First-principles data

CoNi2Rh3Al6 [Pm, monoclinic] by MACE-MPA-0 (machine-learned potential) => average volume per atom 12.8 A^3/atom